First-principles data

Formula  Symmetry  Case  Theory  S at carrier concentration 1e+18 cm⁻³ and T = 300 K [uV/K]  S at carrier concentration 1e+19 cm⁻³ and T = 300 K [uV/K]  S at carrier concentration 1e+20 cm⁻³ and T = 300 K [uV/K]  S at carrier concentration 1e+21 cm⁻³ and T = 300 K [uV/K]
CuH10C10P2O2I  C2  holes  HSE06+SOC  625  427  227  19